{"formula": "α-cristobalite SiO2(101) surface with 4.9 single silanol groups per nm²", "case": "surface O atom (bonded to Si, and to Hf of the adsorbate; 0.3 Å below the adsorbate-free surface's top heavy atom) beside the adsorbed product of the step O-HfCl3* + O → O-HfOCl2* + Cl (earlier: HfCl4 binds at O-H and loses Cl as HCl), surface coverage 0.61 nm⁻²", "xc": "r2SCAN on r2SCAN+rVV10 geometries", "remark": "the product may have lower forms", "Bader effective charge of oxygen in the ground state [e]": -1.43, "Bader charge on core-ionised O, counting the hole's positive charge [e]": -0.82}
{"formula": "monoclinic HfO2", "sg": "P21/c", "case": "interstitial H next to interstitial O, charge +1, on the O site with 3 Hf at 2.04 to 2.14 Å", "xc": "r²SCAN", "net atomic charge from Bader analysis for one O atom 0.8 Å from the center of the defect [e]": -1.33, "net atomic charge from Bader analysis for one O atom 1.7 Å from the center of the defect [e]": -0.71, "net atomic charge from Bader analysis for one Hf atom 1.7 Å from the center of the defect [e]": 2.65, "net atomic charge from Bader analysis for one Hf atom 2.2 Å from the center of the defect [e]": 2.66, "net atomic charge from Bader analysis for one O atom 2.2 Å from the center of the defect [e]": -1.35, "net atomic charge from Bader analysis for one Hf atom 2.4 Å from the center of the defect [e]": 2.64}